{"compound": "Sc2FeCuCo4C2", "space_group": "No. 139", "method": "PBEsol+SOC", "remark": "doubtful: the cell and its end members may not have kept one structure", "excess enthalpy over a mechanical mixture of P4/mmm ScFeCo2C and P4/mmm ScCuCo2C [meV/atom]": -6.141}